Computed values

crystal; symmetry; case; functional; ion-clamped dielectric constant within the independent-particle approximation (IPA)
Sr2MgP2; P21/c; gap: HSE06, wavelength: 589, thickness: 500; r2SCAN+rVV10 with independent particles and HSE06's gap; 6.95